YRu4Si6 in #121, -1.5% uniaxial strain along [110] | rSCAN | N(E) within ~0.4 eV of E_F: 0.345 states/eV per atom
Sc4InY2N7 in R-3m, at 4.5 GPa | r²SCAN | lattice constant a: 3.268 Å | lattice parameter c: 55.69 Å | ρ: 5.518 g/cc | mean nearest-neighbour distance: 2.293 Å
Mn2NiO8 in P-3, spins up-up-down | HSE (remark: doubtful: the k-mesh, or the interpolation on it, may be too coarse) | energy measured from the state obtained with initially parallel spins: 2.836 meV per Ni atom
Ga3BN2P2 in #156, at 12 GPa | GGA-PBEsol | V/N: 12.8 Å^3/atom
Ta2NbMoSe8 in #25 | rev-vdW-DF2 | formation energy per atom: -0.79 eV atom⁻¹
C14H8O2 in P21/c | r²SCAN0 | calculated band-gap energy: 4.19 eV
NbIr2Co in Ama2 | DFT-LDA (remark: doubtful: it includes the strain energy of another functional's geometry) | formation energy per atom: -0.49 eV atom⁻¹
Si4CSn3 in Cm | r²SCAN | V/N: 21.8 Å^3/atom